Simulation summary

amorphous InGaZnO_x (In/Ga/Zn molar ratio 10/1/1), O atom (bonded to 4 In at 2.05 to 2.28 Å), undefected host, quenched structure no. 7
functional: r2SCAN with semicore states
remark: such values missed their lab check; a learned potential made the glass
¹⁷O C_Q: -3.16 MHz

amorphous In-Ga oxide (In:Ga = 1:5), O atom (bonded to 3 Ga; 2.80 Å from the defect) at an O vacancy with two H 4.2 and 7.2 Å away (charge +2; as one H on metal and a hydroxyl; the missing O was bonded to 3 Ga; the metals nearest to the vacant site are Ga at 1.9 Å, Ga at 2.2 Å, Ga at 2.3 Å, Ga at 3.0 Å and Ga at 3.0 Å)
functional: r2SCAN meta-GGA
remark: such values missed their lab check; a learned potential made the glass
¹⁷O C_Q: 5.05 MHz
EFG asymmetry parameter η: 0.62

amorphous InGaZnO_x (In/Ga/Zn molar ratio 1/2/1), O atom (bonded to 2 In and 1 Ga at 1.84 to 2.32 Å), undefected host, quenched structure no. 6
functional: LAK on r2SCAN geometries
remark: such values missed their lab check; a learned potential made the glass
¹⁷O C_Q: 4.87 MHz

amorphous InGaZnO_x (In/Ga/Zn molar ratio 1/4/1), O atom (bonded to 3 Ga at 1.80 to 2.03 Å), undefected host, quenched structure no. 6
functional: r2SCAN with semicore states
remark: such values missed their lab check; a learned potential made the glass
¹⁷O C_Q: 4.90 MHz

amorphous InGaZnO_x (In/Ga/Zn molar ratio 3/1/1), O atom (bonded to 3 In; to 3 In and 1 Ga without the defect; 1.97 Å from the defect) at an O vacancy (charge +2; the missing O was bonded to 2 In and 1 Ga; nearest metals Ga at 2.1 Å, In at 2.2 Å, In at 2.3 Å, In at 3.2 Å and Zn at 3.3 Å)
functional: LAK on r2SCAN geometries
remark: such values missed their lab check; a learned potential made the glass; includes a lasting rearrangement of the glass
¹⁷O C_Q: 4.49 MHz

amorphous gallium-zinc oxide (2:1 Ga:Zn), O atom (bonded to 3 Ga; 3.03 Å from the defect) at an O vacancy holding one H (charge +1; as H on metal; the missing O was bonded to 2 Ga and 2 Zn; nearest metals Ga at 2.2 Å, Zn at 2.4 Å, Ga at 2.4 Å, Zn at 2.6 Å and Ga at 3.5 Å)
functional: HSE06 on r2SCAN geometries
remark: such values missed their lab check; a learned potential made the glass
¹⁷O C_Q: 6.52 MHz

amorphous In-Ga-Zn oxide (In:Ga:Zn = 5:1:3), O atom (bonded to 2 In and 2 Zn at 1.93 to 2.26 Å), defect-free, quenched sample 5
functional: LAK on r2SCAN geometries
remark: such values missed their lab check; a learned potential made the glass
¹⁷O C_Q: 2.34 MHz

amorphous indium-gallium oxide (1:2 In:Ga), O atom (bonded to 3 Ga at 1.83 to 1.93 Å), undefected host, quenched structure no. 3
functional: LAK on r2SCAN geometries
remark: such values missed their lab check; a learned potential made the glass
¹⁷O C_Q: 6.03 MHz

amorphous gallium-zinc oxide (1:1 Ga:Zn), O atom (bonded to 3 Ga and 1 Zn; 3.84 Å from the defect) at an O vacancy (charge +2; the missing O was bonded to 2 Ga and 1 Zn; nearest metals Zn at 1.8 Å, Ga at 2.0 Å, Ga at 2.4 Å, Ga at 3.0 Å and Zn at 3.2 Å)
functional: LAK on r2SCAN geometries
remark: such values missed their lab check; a learned potential made the glass; the sign means little, as η is near 1
¹⁷O C_Q: 2.31 MHz

amorphous indium-gallium oxide (2:1 In:Ga), O atom (bonded to 1 In and 2 Ga; 3.24 Å from the defect) at an O vacancy (charge 0; the missing O was bonded to 1 In and 2 Ga; nearest metals In at 1.8 Å, Ga at 1.8 Å, Ga at 2.7 Å, Ga at 3.0 Å and In at 3.6 Å)
functional: HSE06 on r2SCAN geometries
remark: such values missed their lab check; a learned potential made the glass; the structure isn't a minimum in HSE06; it may ionize in a larger cell
¹⁷O C_Q: 5.58 MHz

amorphous indium-zinc oxide (5:1 In:Zn), O atom (bonded to 3 In and 1 Zn; 2.52 Å from the defect) at interstitial H (charge -1; as H on metal; nearest metals In at 1.8 Å, In at 1.9 Å, In at 2.1 Å, Zn at 3.1 Å and In at 3.4 Å)
functional: LAK on r2SCAN geometries
remark: such values missed their lab check; a learned potential made the glass; the structure isn't a minimum in HSE06; usually not the lowest form at this charge
¹⁷O C_Q: 1.58 MHz

amorphous indium-zinc oxide (1:1 In:Zn), O atom (bonded to 2 In and 1 Zn; to 3 In and 1 Zn without the defect; 3.04 Å from the defect) at an O vacancy holding one H (charge -1; as H on metal; the missing O was bonded to 3 In; nearest metals In at 2.1 Å, In at 2.2 Å, In at 2.3 Å, Zn at 3.1 Å and Zn at 3.2 Å)
functional: LAK on r2SCAN geometries
remark: such values missed their lab check; a learned potential made the glass; it may ionize in a larger cell; metals trap two of the electrons, and in HSE06 such forms are almost never as stable as charge +1
¹⁷O C_Q: 1.57 MHz